{"compound": "Y8C2BiPb3", "space_group": "Amm2", "system": "+1.6% biaxial strain in the (001) plane, other dimensions held", "method": "r2SCAN+rVV10", "mean density of states in a window of roughly ±0.4 eV centred on EF [states/eV per atom]": 0.430}
{"compound": "zircon-type ZrSiO₄", "system": "(110)-plane biaxial strain: +2%, cell clamped out of plane", "method": "HSE06 hybrid DFT", "mean nearest-neighbour distance [angstrom]": 1.727, "minimum first-shell coordination distance d_min of O [angstrom]": 1.639, "longest O bond length in the first coordination shell [angstrom]": 1.639}
{"compound": "Sc2Cu2S5", "space_group": "P42/m", "method": "DFT (PBEsol)", "theoretical density [g cm⁻³]": 3.912, "mean nearest-neighbour distance [angstrom]": 2.366, "unit cell dimension a [angstrom]": 7.177, "unit-cell edge length c [angstrom]": 6.218, "⟨d⟩ from the Sc site to its 8 NNs [angstrom]": 2.741}
{"compound": "TaNb3Mo3Al", "space_group": "R3", "method": "HSE12s", "calculated band gap [eV]": 0.00}